According to r²SCAN, the (010) surface of RbBr2Cl (Cm) (7.7 Å film) has a computed minimum direct band gap of 2.228 eV.

At the HSE level, the (1 1 0) surface plane of orthorhombic Hg<sub>2</sub>SeTe (Pmn2<sub>1</sub>, orthorhombic) (8.0 Å thick film) shows a computed minimum direct band gap of 1.965 eV.

According to sX-LDA, the (0 1 0) surface plane of orthorhombic Cd<sub>4</sub>ZnSe<sub>2</sub>Te<sub>3</sub> (Imm2, orthorhombic) (6.6 Å thick film) has a computed minimum direct band gap of 1.752 eV.

At the DFT-LDA level, the (1 1 0) surface plane of tetragonal SrSiAs<sub>2</sub> (I-42d, tetragonal) (12.6 Å thick film) shows a computed minimum direct band gap of 1.320 eV.

At the HSE level, a sheet of Pb2ZnO2Cl2 (C2/m) (1 layer) shows a computed minimum direct band gap of 4.434 eV.

At the HSE level, the (10-10) surface plane of β-Ca<sub>3</sub>N<sub>2</sub> (3.5 Å thick film) shows a computed minimum direct band gap of 1.036 eV. When bulk Ca3N2 (α, anti-bixbyite, Ia-3) is measured, the band gap is 1.55 eV.

At the evGW0@r²SCAN level, the (11-20) surface plane of trigonal InAlAs<sub>2</sub> (P3m1, trigonal) (4.1 Å thick film) shows a computed minimum direct band gap of 3.610 eV.

According to HISS, the (1 0 0) surface plane of tetragonal ScCuOS (P4/nmm, tetragonal) (14.4 Å thick film) (remark: doubtful: the cells may differ in a second way, such as a distortion that only some of them made, so their differences needn't come from the stated change) has a computed minimum direct band gap of 3.089 eV.

At the vdW-DF2 level, the (1 1 0) surface plane of monoclinic AuSbTe (C2/c, monoclinic) (12.6 Å thick film) shows a computed minimum direct band gap of 0.410 eV.

At the r²SCAN level, the (11-20) surface plane of rhombohedral In<sub>2</sub>Al<sub>3</sub>P<sub>5</sub> (R3m, rhombohedral) (4.0 Å thick film) shows a computed minimum direct band gap of 2.531 eV.

At the r²SCAN+D3(BJ) level, a sheet of Zr3S5Te (P31m) (3 layers) shows a computed minimum direct band gap of 1.388 eV.

At the HSE level, the (100) surface of Tl2HSBr (P21/m) (6.0 Å film) shows a computed minimum direct band gap of 2.983 eV.